First-principles data

Calculations on ZnCoFeSi in F-43m, No. 216 (P = 6 GPa) with PBE yield a net spin moment of 0.90 μB/atom.